HSE12s gives the (100) Al$_3$Ag$_4$ surface (C2/m, no. 12) (11.0 Å thick film) a work function of 4.42 eV.

r2SCAN meta-GGA gives a neutral germanium self-interstitial in Sn$_7$Ge$_4$Si (P3m1, no. 156) (36-atom supercell) a density of states within about 0.4 eV of the Fermi level of 0.201 states/eV per atom.

r2SCAN meta-GGA gives the (11-20) surface of NiPt (P3m1) (6.7 Å film) a surface energy of 2.13 J/m².

r2SCAN meta-GGA predicts that a neutral Y interstitial in Y4CNSe2 (P2/m) (32-atom cell, from the pure elements) has a formation energy of 6.17 eV.

r2SCAN meta-GGA gives Ti3Fe (Cmcm) a density of states within about 0.4 eV of the Fermi level of 1.209 states/eV per atom.

DFT (PBEsol) gives Sn$_9$Ge$_3$Si$_8$ (C2, no. 5) (remark: doubtful: it relaxed to a cell whose proportions differ from the given one's by over 8%) a formation energy of 0.12 eV per atom.

r²SCAN+SOC predicts that substitutional silver on the zinc site (next to 4 Pt and 4 Zn) in Zn$_2$PtZr (F$\bar{4}$3m, no. 216) (1 in every 16 substituted) (remark: doubtful: it includes the strain energy of another functional's geometry) has a substitution energy of 0.75 eV.

r2SCAN meta-GGA predicts that substitutional nickel on the bismuth site in monoclinic TaBiBa$_2$O$_6$ (1 in every 4 substituted) has a lattice constant a of 10.34 Å, a lattice constant b of 5.986 Å, a lattice constant c of 6.017 Å, a mean distance from the doped site to its 6 nearest neighbours of 2.199 Å and a change in volume per atom of -3.960 %.

HSE06 hybrid DFT gives a neutral aluminum vacancy (next to 2 As and 2 Sb) in Al$_4$As$_3$Sb (I2$_1$2$_1$2$_1$, no. 24) (32-atom supercell) a theoretical widest gap near the Fermi level of 0.873 eV and a theoretical gap between filled and empty levels of 0.000 eV.

HISS predicts that substitutional iron on the tin site in cubic SnTe (1 in every 16 substituted) has a net spin moment of the cell of 4 μB and a largest spin moment on one atom of 3.643 μB.

MACE-MPA-0 (machine-learned potential) gives Se substituting for Ti in Ba2TiO4 (P21/c) (1 in 4) a substitution energy of 7.54 eV.

DFT (PBEsol) gives Zn$_6$TeS$_5$ (P31m, no. 157) a formation energy of -0.72 eV per atom.

r²SCAN+rVV10 gives RbAgO2 (Cmcm) (remark: doubtful: it relaxed to a cell whose proportions differ from the given one's by over 8%) a formation energy of -0.78 eV per atom.

DFT (PBEsol) gives MgSc2Hf (P4/mmm) a density of states within about 0.2 eV of the Fermi level of 1.095 states/eV per atom, a mean Fermi velocity of 2.104 10⁵ m/s, a shear modulus (Hill average) of 36.27 GPa, a Young's modulus (Hill average) of 90.98 GPa, an elastic constant C11 of 119.0 GPa and an elastic constant C12 of 21.81 GPa.

r²SCAN-L gives WGe$_2$ (Pnma, no. 62) (remark: doubtful: it includes the strain energy of another functional's geometry) a formation energy of 0.12 eV per atom.

DFT (PBEsol) gives Sn$_4$AuCo (P4/mmm, no. 123) a bulk modulus of 89 GPa.

r2SCAN meta-GGA predicts that PdCoZr$_4$ (P4/mcc, no. 124) has a density of states within about 0.4 eV of the Fermi level of 1.053 states/eV per atom.

DFT (PBEsol) predicts that the (100) CoVGe surface (Pnma, no. 62) (14.9 Å thick film) has a density of states within about 0.2 eV of the Fermi level of 0.725 states/eV per atom.

r2SCAN meta-GGA predicts that substitutional carbon on the sulfur site (site 4 of 5) in 15R-ZnS (with 20% carbon) has a lattice constant a of 3.790 Å, a lattice constant c of 45.54 Å, a mean distance from the doped site to its 4 nearest neighbours of 2.310 Å and a change in volume per atom of -3.996 %.

r2SCAN meta-GGA predicts that a thin film exposing the (010) face of NiPt$_5$ (around 12 angstroms thick, outermost platinum swapped out for palladium) (remark: doubtful) has a work function of 4.95 eV.

DFT (PBEsol) gives a two-dimensional (2D) nanosheet of Hf$_5$Se$_6$Te$_4$ a work function of 4.91 eV.

r²SCAN+SOC gives Pb$_3$Yb (Pm$\bar{3}$m, no. 221) a density of states within about 0.2 eV of the Fermi level of 1.390 states/eV per atom.

PET-MAD-S 1.6 (machine-learned potential) gives W$_3$ZrHf$_2$N$_6$ (P3, no. 143) a shear modulus (Hill average) of 154.8 GPa, a Young's modulus (Hill average) of 393.0 GPa, a highest zone-centre vibration of the computed cell of 708.4 cm⁻¹, an energy of mixing from HfWN2 and ZrWN2 in the P-6 structure of 1.766 meV/atom, a Poisson's ratio (Hill average) of 0.269 and a longitudinal speed of sound in a polycrystal of 6.166 km/s.

SCAN+rVV10 predicts that AlNbTi (P6$_3$/mmc, no. 194) has a volume of 16.6 Å³ per atom.